Simulation summary

Na2HgSe2 (I4/mmm, #139), neutral V_{Hg} defect, 25-atom supercell, elemental reference states
functional: PBEsol
ΔE_f: 2.56 eV

YScN2 (Pmmm, #47)
functional: r2SCAN
bulk modulus B: 187 GPa